Relaxed structures from a DFT study of interstitial O near the interface of SiO2 on the polar faces of Al0.25Ga0.75N

They can include metastable forms and reference structures, such as a clean host or a free molecule. Learned potentials proposed many of the starting structures, and made any amorphous part.

A periodic cell (Al20Ga59H6N75O74Si33, charge -2), relaxed in r2SCAN:
267
Lattice="11.4786 0 0 -0.4415 11.4701 0 0.8757 -0.6175 24.9292" pbc="T T T"
N 2.382 8.927 0.437
N 8.614 7.228 0.627
N 4.694 11.157 0.596
N 5.503 8.021 0.717
N 1.965 0.507 0.849
N 9.556 4.221 0.839
N 3.389 5.8 0.795
N 0.26 6.527 0.766
N 7.318 1.989 0.855
N 4.242 2.78 0.91
N 1.146 3.47 0.896
N 10.845 9.648 0.86
N 7.852 10.391 0.856
N 10.431 1.204 0.952
N 6.378 5.076 1.23
Ga 4.184 9.379 1.212
Ga 6.883 0.163 1.337
Ga 3.829 0.946 1.311
Ga 2.01 7.121 1.298
Ga 10.372 7.787 1.276
Ga 7.329 8.559 1.296
Al 1.14 10.15 1.286
Ga 6.013 3.298 1.441
Ga 11.289 4.782 1.427
Ga 8.168 5.491 1.367
Al 9.549 10.922 1.435
Al 0.66 1.731 1.457
Ga 9.095 2.469 1.473
Ga 2.902 4.044 1.468
Al 5.108 6.297 1.473
N 4.174 9.313 3.239
N 1.18 10.061 3.211
N 6.851 0.153 3.304
N 3.791 0.93 3.289
N 0.697 1.709 3.333
N 2.039 7.092 3.298
N 10.366 7.802 3.266
N 7.234 8.548 3.29
N 9.52 10.859 3.324
N 9.052 2.465 3.412
N 5.976 3.221 3.415
N 2.896 4.063 3.401
N 11.278 4.758 3.366
N 8.19 5.524 3.38
N 5.025 6.348 3.38
Al 6.394 5.043 3.78
Ga 2.022 0.399 3.885
Ga 0.24 6.559 3.92
Ga 8.599 7.302 3.94
Al 5.495 8.079 3.902
Al 2.457 8.835 3.9
Ga 10.86 9.573 3.881
Ga 7.73 10.331 3.917
Ga 4.646 11.098 3.912
Ga 10.398 1.179 3.954
Ga 7.273 1.935 3.985
Ga 4.213 2.718 3.962
Ga 1.123 3.49 3.982
Ga 9.493 4.27 3.991
Al 3.323 5.828 3.954
N 1.999 0.395 5.84
N 6.384 5.022 5.783
N 5.478 8.096 5.819
N 2.462 8.795 5.84
N 10.841 9.567 5.84
N 10.387 1.159 5.899
N 7.255 1.887 5.933
N 4.171 2.7 5.913
N 1.058 3.49 5.919
N 9.518 4.254 5.94
N 3.278 5.807 5.859
N 0.246 6.503 5.902
N 8.591 7.311 5.905
N 7.685 10.367 5.893
N 4.658 11.066 5.895
Al 6.823 0.138 6.494
Ga 3.76 0.893 6.49
Ga 0.68 1.671 6.503
Ga 9.042 2.442 6.485
Ga 5.962 3.253 6.476
Ga 2.84 4.006 6.484
Al 11.249 4.745 6.499
Ga 8.127 5.507 6.507
Ga 5.082 6.288 6.481
Al 1.981 7.036 6.456
Ga 10.369 7.796 6.495
Ga 7.238 8.563 6.518
Al 4.2 9.312 6.467
Ga 1.116 10.089 6.476
Ga 9.491 10.827 6.466
N 6.805 0.138 8.398
N 9.024 2.416 8.413
N 2.849 3.951 8.425
N 11.234 4.704 8.391
N 1.97 6.995 8.361
N 10.336 7.804 8.449
N 4.225 9.268 8.382
N 1.114 10.136 8.449
N 9.49 10.795 8.41
N 3.716 0.919 8.452
N 0.701 1.615 8.453
N 5.911 3.263 8.451
N 8.083 5.472 8.485
N 5.11 6.275 8.503
N 7.182 8.513 8.49
Al 4.163 2.709 8.948
Ga 2.426 8.796 8.927
Ga 10.358 1.131 8.992
Ga 7.245 1.942 9.029
Ga 3.325 5.718 9.04
Ga 0.164 6.494 8.999
Ga 7.705 10.313 9.012
Ga 4.602 11.076 9.039
Al 2.006 0.405 9.082
Ga 1.071 3.427 9.087
Ga 9.46 4.199 9.056
Al 6.366 4.981 9.137
Ga 8.565 7.264 9.115
Ga 10.829 9.567 9.107
Al 5.465 8.031 9.15
N 4.116 2.746 10.784
N 10.333 1.129 10.894
N 0.193 6.503 10.939
N 2.398 8.705 10.852
N 7.726 10.301 10.931
N 2.025 0.412 11.037
N 7.27 1.924 10.992
N 1.009 3.331 11.044
N 9.463 4.115 10.98
N 3.236 5.735 11.027
N 4.556 11.033 11.024
N 6.348 4.942 11.103
N 8.579 7.25 11.057
N 10.866 9.584 11.114
Al 1.922 6.976 11.207
N 5.369 8.077 11.153
Ga 6.818 0.117 11.525
Ga 9.464 10.836 11.55
Ga 3.841 1.023 11.553
Al 0.571 1.546 11.601
Al 9.041 2.367 11.568
Ga 5.839 3.094 11.577
Ga 11.216 4.697 11.623
Al 3.979 9.342 11.646
Ga 1.216 10.063 11.609
Ga 2.784 3.908 11.665
Ga 8.184 5.423 11.693
Ga 7.247 8.534 11.666
Ga 5.001 6.208 11.814
Ga 10.355 7.749 11.802
O 5 1.887 13.02
O 2.628 9.727 13.1
O 11.693 0.92 13.202
O 9.26 2.033 13.249
H 2.851 3.79 13.18
O 6.929 -0.11 13.295
H 10.501 7.865 13.328
O 11.297 5.184 13.369
O 8.63 5.317 13.429
O 7.511 8.858 13.441
O 4.961 5.895 13.624
O 9.075 10.96 13.73
Si 10.262 1.007 13.97
Si 7.486 10.346 14.026
Si 9.978 5.189 14.306
O 3.164 7.518 14.459
Si 5.092 2.114 14.65
Si 2.925 9.104 14.62
O 6.295 3.201 14.837
Si 4.063 6.218 14.928
O 4.368 9.771 14.865
O 3.615 2.566 15.139
O 10.012 3.799 15.135
O 2.925 5.088 15.221
O 5.424 0.795 15.506
O 10.555 1.324 15.521
O 9.988 6.312 15.489
O 6.87 10.37 15.531
O 1.033 3.14 15.598
O 1.765 9.322 15.72
Si 2.57 3.616 15.794
Si 5.3 10.715 15.794
O 7.606 5.372 15.921
Si 10.959 2.847 15.998
Si 6.984 3.887 16.158
O 4.907 6.471 16.316
O 10.741 9.323 16.51
Si 8.767 6.361 16.581
O 8.432 7.978 16.662
O 8.011 2.855 16.853
Si 0.792 9.1 17.028
O 5.725 4.119 17.159
Si 9.334 9.131 17.337
O 4.811 10.337 17.273
O 2.77 3.626 17.377
O 10.554 3.002 17.558
O 8.498 10.508 17.568
Si 5.434 5.644 17.671
O 0.978 7.656 17.774
O 9.107 5.823 18.037
Si 9.025 2.825 18.145
O 1.2 10.257 18.088
O 6.718 6.168 18.484
Si 2.966 4.455 18.732
O 4.175 5.513 18.673
O 4.358 0.82 18.824
O 8.976 1.347 18.788
O 9.843 8.756 18.83
Si 4.83 10.939 18.77
Si 8.377 -0.128 18.863
O 6.784 -0.063 19.007
O 1.668 5.364 19.04
Si 1.296 6.934 19.224
O 8.526 3.837 19.276
Si 8.001 5.434 19.401
O 1.842 1.017 19.467
Si 1.016 10.919 19.559
O 4.336 9.739 19.742
Si 3.309 1.627 19.778
O 3.29 3.246 19.767
O 2.566 7.731 19.847
Si 9.803 9.713 20.145
O 10.982 10.813 20.072
O 8.44 10.562 20.192
O 11.546 6.92 20.266
O 8.885 6.383 20.442
O 6.824 4.976 20.637
Si 3.145 9.041 20.604
O 1.947 10.144 20.634
Si 10.164 7.075 21.103
O 3.702 1.237 21.276
O 9.948 8.678 21.339
Ga 6.346 3.898 21.893
O 6.127 2.109 21.962
O 5.645 -0.417 22.121
O 3.579 8.591 22.107
Si 4.979 1.024 22.218
O 10.326 6.519 22.627
O 6.155 8.668 23.184
O 1.569 7.423 23.323
O 11.774 4.198 23.418
O 2.878 4.812 23.387
O 7.456 6.277 23.4
O 1.524 0.949 23.547
O 10.147 2.111 23.508
O 5.441 4.075 23.461
O 4.82 6.6 23.544
Si 2.757 8.465 23.519
Ga 6.059 10.401 23.545
O 7.821 10.849 23.525
O 2.185 9.999 23.601
O 10.363 10.423 23.616
O 4.154 0.887 23.677
Ga 1.296 5.663 23.729
Si 9.083 6.444 23.736
O 8.856 8.205 23.725
O 9.165 4.679 23.751
Ga 11.23 0.696 23.899
Si 4.328 5.111 23.941
Si 6.277 7.268 23.858
Si 2.773 0.083 24.019
Si 10.38 3.647 23.971
Si 8.928 9.775 23.983
H 8.266 1.382 24.762
H 5.108 2.249 24.823
H 2.016 2.887 24.8
H 11.646 9.085 24.766

A periodic cell (Al20Ga59H6N75O74Si33), relaxed in r2SCAN:
267
Lattice="11.4786 0 0 -0.4415 11.4701 0 0.8757 -0.6175 24.9292" pbc="T T T"
N 2.286 8.834 0.443
N 8.491 7.173 0.481
N 4.612 11.064 0.577
N 9.398 4.152 0.684
N 6.236 4.889 0.744
N 3.287 5.711 0.733
N 0.153 6.44 0.713
N 5.417 7.929 0.69
N 1.881 0.413 0.842
N 1.03 3.39 0.847
N 10.753 9.565 0.838
N 7.776 10.321 0.832
N 10.368 1.129 0.924
N 7.22 1.899 0.861
N 4.13 2.69 0.946
Ga 10.289 7.712 1.23
Ga 4.088 9.299 1.209
Ga 6.784 0.08 1.343
Ga 3.739 0.845 1.312
Ga 11.149 4.693 1.342
Ga 8.026 5.403 1.25
Ga 1.913 7.027 1.272
Ga 7.216 8.511 1.303
Al 1.05 10.067 1.282
Al 0.591 1.65 1.447
Ga 9.009 2.387 1.404
Ga 2.782 3.967 1.43
Al 5.015 6.169 1.378
Al 9.478 10.852 1.429
Ga 5.906 3.165 1.497
N 8.035 5.448 3.242
N 10.274 7.722 3.211
N 4.106 9.226 3.217
N 1.102 9.986 3.197
N 6.773 0.087 3.296
N 3.725 0.854 3.284
N 0.628 1.642 3.314
N 8.974 2.403 3.348
N 11.17 4.687 3.288
N 5.007 6.217 3.279
N 1.972 7.013 3.26
N 7.16 8.483 3.254
N 9.444 10.794 3.304
N 5.91 3.204 3.41
N 2.808 3.995 3.363
Ga 1.949 0.329 3.879
Ga 10.326 1.122 3.926
Ga 4.123 2.652 3.947
Ga 1.031 3.432 3.948
Ga 9.391 4.208 3.926
Al 6.32 4.974 3.921
Al 3.263 5.747 3.909
Ga 0.163 6.481 3.874
Ga 8.515 7.221 3.892
Al 5.425 7.988 3.863
Al 2.383 8.761 3.881
Ga 10.782 9.502 3.861
Ga 7.661 10.273 3.913
Ga 4.574 11.02 3.916
Ga 7.21 1.871 3.966
N 1.943 0.341 5.825
N 6.329 4.972 5.818
N 3.237 5.756 5.814
N 8.528 7.245 5.848
N 5.419 8.027 5.778
N 2.409 8.74 5.81
N 10.781 9.513 5.81
N 10.325 1.113 5.863
N 7.195 1.839 5.904
N 4.12 2.649 5.887
N 1 3.444 5.88
N 9.446 4.214 5.874
N 0.19 6.451 5.85
N 7.627 10.31 5.873
N 4.603 11.008 5.884
Al 1.932 6.983 6.422
Ga 9.437 10.781 6.446
Al 6.77 0.088 6.484
Ga 3.705 0.841 6.481
Ga 0.621 1.623 6.476
Ga 8.986 2.397 6.459
Ga 5.902 3.186 6.493
Ga 2.787 3.958 6.46
Al 11.188 4.697 6.455
Ga 8.084 5.462 6.519
Ga 5.016 6.247 6.505
Ga 10.309 7.743 6.458
Ga 7.181 8.505 6.495
Al 4.147 9.255 6.452
Ga 1.062 10.032 6.457
N 11.192 4.668 8.341
N 1.938 6.96 8.325
N 6.769 0.108 8.382
N 3.682 0.887 8.438
N 0.66 1.578 8.421
N 8.986 2.383 8.381
N 2.822 3.917 8.398
N 10.288 7.77 8.407
N 4.188 9.231 8.368
N 1.078 10.095 8.425
N 9.451 10.769 8.384
N 5.873 3.226 8.451
N 8.042 5.44 8.474
N 5.069 6.244 8.504
N 7.144 8.478 8.463
Ga 0.129 6.463 8.947
Ga 2.391 8.758 8.92
Ga 10.32 1.102 8.98
Ga 7.216 1.909 9.031
Al 4.126 2.674 8.956
Ga 1.042 3.394 9.041
Ga 9.426 4.164 9.023
Ga 3.283 5.684 9.038
Ga 7.67 10.281 8.997
Ga 4.569 11.043 9.031
Al 1.969 0.37 9.053
Al 6.328 4.948 9.145
Ga 8.527 7.235 9.104
Ga 10.787 9.536 9.074
Al 5.432 8.006 9.153
N 4.099 2.722 10.796
N 10.317 1.12 10.887
N 9.445 4.101 10.934
N 0.167 6.487 10.873
N 2.376 8.685 10.86
N 7.71 10.288 10.913
N 2.006 0.39 11.006
N 7.265 1.914 10.987
N 1.008 3.314 10.987
N 3.213 5.72 11.026
N 8.553 7.232 11.046
N 4.546 11.022 11.018
N 6.323 4.926 11.114
N 5.358 8.075 11.15
N 10.839 9.575 11.074
Al 1.887 6.952 11.197
Ga 6.808 0.105 11.516
Ga 3.82 0.997 11.536
Ga 11.209 4.672 11.529
Ga 9.449 10.831 11.539
Al 0.569 1.548 11.566
Al 9.034 2.369 11.566
Ga 5.827 3.072 11.603
Ga 1.19 10.05 11.562
Ga 2.761 3.891 11.67
Ga 8.173 5.4 11.673
Ga 10.344 7.738 11.748
Ga 7.237 8.533 11.672
Al 3.961 9.336 11.664
Ga 4.981 6.213 11.813
O 5.054 1.933 13.061
O 2.725 9.751 13.111
O 11.75 1.003 13.198
H 2.816 3.785 13.191
O 6.98 -0.082 13.285
O 9.324 2.141 13.26
O 11.389 5.129 13.272
H 10.555 7.852 13.26
O 8.694 5.22 13.392
O 7.596 8.903 13.432
O 4.952 6.044 13.644
O 9.14 11.043 13.701
Si 10.326 1.101 13.963
Si 7.567 10.399 14.008
Si 10.085 5.22 14.205
O 3.18 7.654 14.635
Si 5.192 2.201 14.684
Si 3.031 9.258 14.678
O 6.35 3.367 14.797
O 4.48 9.923 14.899
Si 4.099 6.346 14.98
O 3.724 2.643 15.209
O 10.082 6.546 15.176
O 10.178 4 15.257
O 3.019 5.171 15.31
O 10.624 1.451 15.511
O 7.017 10.457 15.534
O 5.6 0.916 15.579
O 1.161 3.208 15.782
O 1.933 9.62 15.809
Si 5.456 10.818 15.832
Si 2.707 3.692 15.905
O 7.721 5.613 15.88
Si 11.061 2.938 16.06
Si 7.079 4.099 16.065
O 5.007 6.636 16.335
Si 8.932 6.68 16.286
O 8.673 8.289 16.529
O 10.939 9.734 16.602
O 8.1 3.049 16.744
O 5.872 4.317 17.13
Si 0.986 9.502 17.14
Si 9.514 9.43 17.34
O 5.079 10.338 17.325
O 3.012 3.73 17.479
O 10.574 3.035 17.616
O 8.645 10.775 17.631
Si 5.535 5.808 17.663
O 9.426 6.182 17.748
O 1.064 8.056 17.908
Si 9.008 2.988 18.093
O 1.455 10.653 18.193
O 6.869 6.314 18.485
O 4.326 5.691 18.723
O 4.463 1.63 18.811
Si 3.039 4.701 18.752
O 1.713 5.614 18.755
O 9.953 8.968 18.836
O 8.755 1.614 18.884
Si 8.375 5.806 18.926
Si 5.093 10.623 18.905
Si 8.518 0.034 18.981
O 8.525 4.193 19.083
O 6.965 -0.25 19.246
Si 1.298 7.102 19.217
O 4.351 0.233 19.277
Si 1.831 -0.338 19.76
O 4.6 9.343 19.773
O 2.141 1.231 20.039
O 3.144 3.687 20.003
Si 3.509 2.119 20.11
O 2.529 7.715 20.057
O 11.499 6.868 20.204
Si 10.069 9.874 20.192
O 11.355 10.829 20.244
O 8.833 6.548 20.281
O 8.811 10.87 20.276
Si 3.312 8.965 20.71
O 2.311 10.229 20.732
Si 10.144 7.137 21.037
O 10.06 8.73 21.317
O 4.41 1.982 21.437
O 5.746 -0.267 22.063
O 3.646 8.563 22.248
Si 5.248 1.18 22.544
O 10.08 6.45 22.536
O 6.137 8.638 23.169
O 6.47 1.917 23.33
O 5.329 4.143 23.261
O 11.473 4.28 23.282
O 1.509 7.328 23.267
O 10.191 1.914 23.378
O 8.776 4.104 23.383
O 2.744 4.709 23.353
O 7.392 6.249 23.394
O 8.194 -0.569 23.548
O 1.536 0.878 23.486
O 4.693 6.582 23.547
Ga 6.002 10.384 23.508
O 8.731 8.323 23.557
Si 2.683 8.371 23.553
O 2.041 9.878 23.625
O 10.331 10.345 23.61
O 4.108 0.717 23.683
Ga 7.016 3.697 23.721
Ga 1.18 5.575 23.685
Si 8.951 6.736 23.667
Si 10.204 3.459 23.795
Si 6.149 7.233 23.841
Ga 11.274 0.588 23.871
Si 4.199 5.061 23.861
Si 2.725 -0.04 24.007
Si 8.857 9.852 23.986
H 11.572 9.035 24.745
H 8.059 1.255 24.764
H 1.936 2.767 24.75
H 5.083 2.112 24.86

A periodic cell (Al20Ga59H6N75O74Si33), relaxed in r2SCAN:
267
Lattice="11.4786 0 0 -0.4415 11.4701 0 0.8757 -0.6175 24.9292" pbc="T T T"
N 2.288 8.841 0.439
N 8.49 7.163 0.485
N 4.619 11.06 0.583
N 9.399 4.15 0.678
N 6.233 4.885 0.737
N 3.288 5.713 0.724
N 0.154 6.442 0.704
N 5.416 7.927 0.688
N 1.874 0.401 0.843
N 1.029 3.388 0.842
N 10.75 9.561 0.838
N 7.78 10.328 0.836
N 10.368 1.125 0.917
N 7.219 1.899 0.857
N 4.126 2.689 0.938
Ga 8.023 5.397 1.249
Ga 10.286 7.708 1.229
Ga 4.089 9.297 1.212
Ga 6.787 0.082 1.348
Ga 3.736 0.842 1.3
Ga 11.149 4.694 1.336
Ga 1.914 7.03 1.265
Ga 7.217 8.513 1.298
Al 1.046 10.06 1.287
Al 0.589 1.647 1.443
Ga 9.009 2.385 1.397
Ga 2.781 3.968 1.423
Al 5.016 6.167 1.375
Al 9.48 10.851 1.434
Ga 5.902 3.164 1.492
N 8.03 5.447 3.239
N 10.271 7.721 3.21
N 4.102 9.226 3.217
N 1.098 9.984 3.2
N 6.771 0.088 3.298
N 3.721 0.854 3.277
N 0.624 1.643 3.31
N 8.971 2.404 3.342
N 11.166 4.689 3.282
N 5.004 6.218 3.276
N 1.969 7.015 3.254
N 7.157 8.485 3.251
N 9.442 10.794 3.307
N 5.905 3.204 3.405
N 2.805 3.997 3.357
Ga 1.946 0.329 3.875
Ga 10.322 1.125 3.924
Ga 4.118 2.653 3.941
Ga 1.028 3.434 3.942
Ga 9.388 4.209 3.921
Al 6.315 4.975 3.918
Al 3.259 5.749 3.905
Ga 0.16 6.482 3.871
Ga 8.51 7.221 3.889
Al 5.421 7.988 3.862
Al 2.38 8.761 3.882
Ga 10.778 9.501 3.863
Ga 7.657 10.273 3.913
Ga 4.569 11.021 3.913
Ga 7.206 1.874 3.963
N 1.936 0.343 5.821
N 6.322 4.975 5.816
N 3.23 5.761 5.81
N 0.185 6.455 5.848
N 8.521 7.248 5.845
N 5.412 8.029 5.777
N 2.403 8.742 5.81
N 10.774 9.514 5.812
N 10.317 1.117 5.86
N 7.188 1.842 5.9
N 4.112 2.653 5.881
N 0.993 3.447 5.874
N 9.439 4.217 5.871
N 7.62 10.311 5.871
N 4.596 11.01 5.882
Al 1.925 6.987 6.423
Ga 9.428 10.785 6.443
Al 6.763 0.091 6.481
Ga 3.699 0.845 6.475
Ga 0.614 1.626 6.47
Ga 8.978 2.4 6.455
Ga 5.895 3.19 6.49
Ga 2.78 3.963 6.454
Al 11.181 4.701 6.451
Ga 8.076 5.466 6.517
Ga 5.008 6.25 6.504
Ga 10.301 7.743 6.457
Ga 7.174 8.508 6.496
Al 4.14 9.258 6.453
Ga 1.056 10.034 6.456
N 11.183 4.675 8.336
N 1.929 6.968 8.327
N 6.761 0.113 8.378
N 3.673 0.893 8.429
N 0.649 1.584 8.414
N 8.975 2.388 8.377
N 5.864 3.231 8.447
N 2.812 3.925 8.391
N 10.275 7.771 8.407
N 4.178 9.235 8.371
N 1.068 10.099 8.428
N 9.436 10.774 8.38
N 8.031 5.447 8.472
N 5.059 6.25 8.503
N 7.134 8.482 8.464
Al 4.116 2.68 8.948
Ga 0.12 6.469 8.947
Ga 2.383 8.763 8.927
Al 1.962 0.381 9.042
Ga 10.309 1.107 8.974
Ga 7.205 1.914 9.029
Ga 1.033 3.399 9.033
Ga 9.416 4.17 9.016
Ga 3.272 5.69 9.039
Ga 7.657 10.285 9
Ga 4.561 11.051 9.029
Al 6.316 4.954 9.143
Ga 8.514 7.24 9.11
Ga 10.77 9.54 9.063
Al 5.423 8.011 9.159
N 4.083 2.73 10.785
N 10.302 1.125 10.879
N 9.433 4.108 10.925
N 0.156 6.494 10.874
N 2.362 8.698 10.877
N 7.694 10.291 10.917
N 1.996 0.402 10.995
N 7.25 1.921 10.987
N 0.996 3.32 10.977
N 3.201 5.729 11.027
N 4.539 11.033 11.007
N 6.309 4.932 11.112
N 8.537 7.239 11.057
N 10.815 9.58 11.063
Al 1.875 6.961 11.21
N 5.347 8.079 11.156
Ga 6.795 0.111 11.52
Ga 3.813 1.005 11.543
Ga 11.197 4.675 11.519
Ga 1.159 10.067 11.51
Ga 9.43 10.839 11.539
Al 0.554 1.555 11.555
Al 9.021 2.377 11.559
Ga 5.808 3.079 11.593
Ga 2.748 3.896 11.663
Ga 8.159 5.401 11.671
Ga 10.332 7.743 11.747
Ga 7.222 8.542 11.692
Al 3.96 9.353 11.676
Ga 4.968 6.217 11.822
O 4.993 1.926 13.045
O 2.832 9.78 13.133
O 11.738 0.994 13.181
H 2.796 3.789 13.184
O 6.957 -0.065 13.292
O 9.318 2.147 13.25
O 11.377 5.111 13.265
H 10.545 7.861 13.259
O 8.681 5.182 13.387
O 7.551 8.921 13.459
O 4.937 6.017 13.653
O 9.12 11.044 13.686
Si 10.314 1.095 13.945
Si 7.539 10.422 14.03
Si 10.074 5.197 14.198
O 3.185 7.653 14.608
Si 5.137 2.222 14.662
O 6.275 3.413 14.726
Si 3.111 9.261 14.686
Si 4.072 6.334 14.98
O 4.561 9.88 14.985
O 3.678 2.656 15.217
O 10.064 6.533 15.151
O 10.171 3.996 15.267
O 2.969 5.176 15.304
O 10.611 1.431 15.492
O 5.572 0.952 15.554
O 7.029 10.532 15.571
O 1.123 3.194 15.816
O 7.668 5.655 15.832
O 2.04 9.635 15.834
Si 2.662 3.703 15.918
Si 5.462 10.877 15.885
Si 7.024 4.138 15.987
Si 11.024 2.909 16.066
Si 8.909 6.681 16.254
O 4.948 6.631 16.355
O 8.707 8.298 16.499
O 11.052 9.632 16.515
O 8.055 3.074 16.62
O 5.839 4.318 17.085
Si 1.071 9.466 17.131
Si 9.623 9.416 17.258
O 5.058 10.518 17.404
O 2.954 3.765 17.494
O 8.898 10.85 17.471
O 10.48 2.951 17.61
Si 5.503 5.792 17.665
O 9.386 6.146 17.709
O 1.14 8.026 17.904
Si 8.889 2.939 18.005
O 1.462 10.639 18.204
O 6.845 6.299 18.468
O 8.486 1.552 18.715
Si 3.029 4.681 18.805
O 4.333 5.648 18.765
O 10.013 8.979 18.778
Si 8.705 -0.026 18.851
O 4.317 1.337 18.901
O 1.744 5.647 18.927
Si 8.341 5.752 18.885
O 8.433 4.134 19.012
Si 5.371 10.614 18.981
O 6.953 10.586 19.21
Si 1.328 7.164 19.283
O 5.492 0.696 19.487
Si 1.896 -0.393 19.778
O 4.741 9.333 19.767
O 2.015 1.209 20.028
O 3.117 3.606 20.002
O 9.682 -0.328 20.107
Si 3.43 2.031 20.149
O 2.518 7.889 20.094
O 11.493 6.993 20.239
Si 10.165 9.83 20.163
O 8.844 6.431 20.253
O 11.638 10.398 20.443
O 2.681 10.481 20.639
Si 3.446 9.057 20.712
Si 10.083 7.133 21.02
O 9.795 8.712 21.253
O 4.292 1.924 21.497
O 5.778 -0.284 22.065
O 3.687 8.629 22.262
Si 5.235 1.148 22.542
O 10.065 6.464 22.527
O 5.337 4.163 23.24
O 1.552 7.314 23.235
O 6.16 8.636 23.169
O 6.445 1.92 23.314
O 11.466 4.294 23.275
O 2.748 4.697 23.348
O 10.208 1.914 23.371
O 8.774 4.094 23.376
O 7.391 6.245 23.395
O 8.205 -0.567 23.546
O 1.549 0.88 23.485
O 4.685 6.594 23.542
Si 2.699 8.379 23.542
Ga 6.014 10.378 23.523
O 8.733 8.318 23.595
O 2.009 9.868 23.607
O 10.339 10.337 23.594
O 4.133 0.649 23.709
Ga 7.012 3.693 23.71
Ga 1.188 5.575 23.677
Si 8.948 6.732 23.674
Si 10.207 3.458 23.789
Si 6.149 7.231 23.84
Ga 11.283 0.581 23.862
Si 4.2 5.066 23.852
Si 2.721 -0.06 24.009
Si 8.865 9.854 23.988
H 1.936 2.764 24.746
H 11.571 9.036 24.746
H 8.06 1.249 24.76
H 5.084 2.111 24.852
